Simulation summary

A Ga atom (bonded to 4 O at 1.80 to 1.88 Å) in a-InGaZnO$_4$ at a low density of 5.53 g/cm³ (pristine, quenched model 1) was studied in r²SCAN (remark: such values missed their lab check; a learned potential made the glass), where its gallium-71 quadrupolar coupling C_Q equals -10.4 MHz and its quadrupole asymmetry parameter η equals 0.54.